compound & case & theory & remark & log10 of the desorption rate constant in s⁻¹ (200 °C) & log10 of the desorption rate constant in s⁻¹ (300 °C) & log10 of the desorption rate constant in s⁻¹ (400 °C) \\
\hline
RuO2/Ru(0001) & - & detailed balance with unit sticking on optB88-vdW//rev-vdW-DF2 & the same calculation in rev-vdW-DF2 missed its lab check on binding energies & -34.1 & -25.0 & -18.7 \\
CF2O/Ir(211) & - & detailed balance with unit sticking on RPBE//rev-vdW-DF2 & the same calculation in rev-vdW-DF2 missed its lab check on binding energies & 12.7 & 13.4 & 13.9 \\
NH2CH2CH2NH2 adsorbed on Al/Ni-terminated NiAl(110) & - & detailed balance with unit sticking on r²SCAN+rVV10//rev-vdW-DF2 & the same calculation in rev-vdW-DF2 missed its lab check on binding energies & 1.0 & 3.9 & 6.0 \\
CH3CHCHC(CH3)O adsorbed on Co/Si-terminated CoSi2(110) & - & detailed balance with unit sticking on r²SCAN+rVV10//rev-vdW-DF2 & the same calculation in rev-vdW-DF2 missed its lab check on binding energies & -5.6 & -1.2 & 1.8 \\
Cu(Me-amd) adsorbed on Al-terminated θ-CuAl2(001) & Me-amd: N,N'-dimethylacetamidinate & detailed balance with unit sticking on optB88-vdW//rev-vdW-DF2 & the same calculation in rev-vdW-DF2 missed its lab check on binding energies; some starts fell apart, so it may be short-lived & -27.0 & -19.0 & -13.3 \\
Al(C2H5)I2 adsorbed on Al-terminated γ-TiAl(110) & - & detailed balance with unit sticking on r²SCAN+rVV10//rev-vdW-DF2 & the same calculation in rev-vdW-DF2 missed its lab check on binding energies; some starts fell apart, so it may be short-lived; the slab's lower magnetic state isn't used & -3.6 & 0.1 & 2.6 \\
EtCpH on Rh(211) & EtCpH: 1-ethylcyclopentadiene & detailed balance with unit sticking on r²SCAN+rVV10//rev-vdW-DF2 & the same calculation in rev-vdW-DF2 missed its lab check on binding energies; the slab's lower magnetic state isn't used & -16.8 & -10.6 & -6.3 \\
Hhfac adsorbed on Cu(111) & Hhfac: hexafluoroacetylacetone (enol) & detailed balance with unit sticking on r²SCAN+rVV10//rev-vdW-DF2 & the same calculation in rev-vdW-DF2 missed its lab check on binding energies & 10.7 & 11.8 & 12.5 \\
CpH adsorbed on Si-terminated NbSi2(10-12) & - & detailed balance with unit sticking on optB88-vdW//rev-vdW-DF2 & the same calculation in rev-vdW-DF2 missed its lab check on binding energies & 4.7 & 7.1 & 8.7 \\
SiO adsorbed on Mo(321) & - & detailed balance with unit sticking on rev-vdW-DF2 & this method missed its lab check on binding energies & -30.4 & -22.2 & -16.5 \\
CH3CHCH2(ads) on nitrogen-terminated ε-TaN(10-11) & - & detailed balance with unit sticking on RPBE//rev-vdW-DF2 & the same calculation in rev-vdW-DF2 missed its lab check on binding energies & 8.3 & 10.0 & 11.2 \\
ScCp2Cl adsorbed on Al/Sc-terminated Al3Sc(111) & - & detailed balance with unit sticking on rev-vdW-DF2 & this method missed its lab check on binding energies & 3.5 & 5.9 & 7.5 \\
IrCl(CO)3 adsorbed on Si-terminated IrSi(011) (axes b < a < c) & - & detailed balance with unit sticking on RPBE//rev-vdW-DF2 & the same calculation in rev-vdW-DF2 missed its lab check on binding energies; some starts fell apart, so it may be short-lived & 1.9 & 4.7 & 6.6 \\
cyclo[CH2CH2CH2CHCH]* on W(110) & - & detailed balance with unit sticking on rev-vdW-DF2 & this method missed its lab check on binding energies & -2.9 & 0.7 & 3.3 \\
H2 adsorbed on Pt(111) & - & detailed balance with unit sticking on r²SCAN+rVV10//rev-vdW-DF2 & the same calculation in rev-vdW-DF2 missed its lab check on binding energies & 11.4 & 11.4 & 11.3 \\
SiCl3F adsorbed on Si-terminated hexagonal MoSi2(10-11) & - & detailed balance with unit sticking on rev-vdW-DF2 & this method missed its lab check on binding energies & 12.3 & 12.9 & 13.2 \\
HN(CH3)2 on Al-terminated RuAl(100) & - & detailed balance with unit sticking on r²SCAN+rVV10//rev-vdW-DF2 & the same calculation in rev-vdW-DF2 missed its lab check on binding energies & 5.0 & 7.0 & 8.4 \\
SiI3N(C(CH3)(NCH3))(CH3) adsorbed on Ru/Si-terminated CsCl-type RuSi(110) & - & detailed balance with unit sticking on optB88-vdW//rev-vdW-DF2 & the same calculation in rev-vdW-DF2 missed its lab check on binding energies; a lower, chelated state may have been missed & 8.0 & 10.2 & 11.6 \\
AlClI2 on the mixed aluminum/iridium-terminated IrAl (110) surface & - & detailed balance with unit sticking on RPBE//rev-vdW-DF2 & the same calculation in rev-vdW-DF2 missed its lab check on binding energies & -2.9 & 0.6 & 3.0 \\
CH3Cl adsorbed on Si-terminated PtSi(011) (axes b < a < c) & - & detailed balance with unit sticking on r²SCAN+rVV10//rev-vdW-DF2 & the same calculation in rev-vdW-DF2 missed its lab check on binding energies & 10.6 & 11.2 & 11.6 \\
CH2NH adsorbate on a Ni/Si-terminated NiSi(010) slab (bulk axes b < a < c) & - & detailed balance with unit sticking on RPBE//rev-vdW-DF2 & the same calculation in rev-vdW-DF2 missed its lab check on binding energies & 0.7 & 3.7 & 5.8 \\
Al(CH3)2F on Al-terminated Al3Ti(110) & - & detailed balance with unit sticking on r²SCAN+rVV10//rev-vdW-DF2 & the same calculation in rev-vdW-DF2 missed its lab check on binding energies; some starts fell apart, so it may be short-lived & 1.6 & 4.4 & 6.3 \\
SiI4 adsorbed on Si-terminated C54-TiSi2(111) & - & detailed balance with unit sticking on optB88-vdW//rev-vdW-DF2 & the same calculation in rev-vdW-DF2 missed its lab check on binding energies & 8.3 & 9.7 & 10.7 \\
CO2 adsorbed on Si-terminated MnP-type RhSi(011) (axes b < a < c) & - & detailed balance with unit sticking on rev-vdW-DF2 & this method missed its lab check on binding energies & 8.4 & 9.7 & 10.6 \\